Q: What does optB88-vdW//rev-vdW-DF2 give for boron-assisted abstraction MoOCl4* + B* → MoOCl3* + BCl* on Mo(110) precovered with 23.2 B per nm² (in-plane cell area 1.12 nm²) (remark: the same calculation in rev-vdW-DF2 missed its lab check on clean surfaces' barriers; the barrier may be too high, as the path starts above the reactants' lowest state; DFT didn't follow the whole path)?
A: The reverse barrier referenced to the products adsorbed separately is 2.53 eV.